DFT results

[r²SCAN] ScIr3B2 (P-62m): density = 13.88 g/cm³, cohesive energy = 6.98 eV/atom, states at Fermi level = 0.14 per eV per atom
[GGA-PBEsol] BaPt3Zn3Si2 (Cmcm): computed band gap = 0.00 eV
[r²SCAN+U] CoCrO(PO4) (Imma): largest atomic moment = 2.62 μB, magnetisation = 0.00 T, lead of parallel spins over the best other order = -48 meV per magnetic atom
[r²SCAN+rVV10] CaGeBr4 (R-3m): formation energy = -1.42 eV/atom
[HSE] LiMn2AsS (P4/nmm): computed band gap = 1.76 eV
[r²SCAN] MnRhGe (Pnma): computed band gap = 0.00 eV
[r²SCAN] Mn4Pd5Sn4 (P-43m): formation energy = -0.41 eV/atom
[r²SCAN] Ni2VReO6 (R3): volume = 10.1 Å³/atom
[r²SCAN] KLiZrF6 (Cmcm): formation energy = -3.64 eV/atom
[r²SCAN] LaScTeSe2 (Pnma): volume = 28.4 Å³/atom
[r²SCAN] KLaO2 (Fd-3m): density = 4.74 g/cm³, energy above competing phases = 9 meV/atom, cohesive energy = 5.47 eV/atom; vs measured: KLaO2 (α-NaFeO2 type, R-3m): density = 4.68 g/cm³ (powder, directly measured, not X-ray density)
[r²SCAN] FrCuF3 (C222_1): formation energy = -2.31 eV/atom